Simulation summary

HISS run on Y2SiSe (space group P4/mmm), neutral Si vacancy, 32-atom cell finished: density of states within about 0.4 eV of the Fermi level = 0.219 states/eV per atom
HSE06 run on monoclinic RhAsP (space group P21), (001) facet, 13.7 Å thick layer finished: computed band gap = 0.00 eV
HISS run on PtZn3, (100) slab, ca. 8 Å thick, outermost platinum exchanged for cobalt (remark: doubtful) finished: density of states within about 0.2 eV of the Fermi level = 0.182 states/eV per atom, spin polarisation near the Fermi level = 3.65 %, largest spin moment on one atom = 1.978 μB
HSE06 run on orthorhombic ordered Ba0.25Sr0.75O2 (space group Fmmm) finished: mean distance from Ba to its 8 nearest neighbours = 2.693 Å
PBEsol run on orthorhombic Zn2NBr (space group Pna21), (100) facet, 15.5 Å thick layer finished: mean distance to the nearest neighbour = 2.023 Å, distance between the film's outermost nuclei = 13.93 Å, shortest distance between two atoms = 1.810 Å
r2SCAN run on cubic HfIrCu4 (space group F-43m), niobium-on-hafnium substitution (NbHf), substitution level 1/4 finished: density of states within about 0.4 eV of the Fermi level = 0.532 states/eV per atom
PBEsol run on cubic GaB3N4 (space group P-43m) finished: mean electron effective mass = 0.50 electron masses
HSE06 run on ScPt2Sn (space group P63/mmc) finished: density of states within about 0.4 eV of the Fermi level = 0.315 states/eV per atom
r2SCAN run on monoclinic ordered In0.5Al0.5N (space group Cm), oxygen-on-nitrogen substitution (ON) (site 2 of 6), substitution level 1/16 finished: lattice constant a = 10.76 Å, lattice constant b = 6.636 Å, lattice constant c = 7.868 Å, mean distance from the doped site to its 4 nearest neighbours = 2.095 Å, change in volume per atom = 0.587 %
HSE06 run on monoclinic Sr2Pd2Ga (space group C2/c), (100) facet, 9.8 Å thick layer finished: work function = 2.67 eV
HSE06+BSE run on orthorhombic CdS (space group Pmmn), (010) facet, 6.4 Å thick layer finished: binding energy of the lowest direct exciton = 0.818 eV, energy of the lowest bright exciton = 1.841 eV
PET-OMat-S (machine-learned potential) run on monoclinic Nb3CrFe8 (space group Cm), gold-on-iron substitution (AuFe) (site 1 of 4), substitution level 1/24 finished: substitution energy = 0.64 eV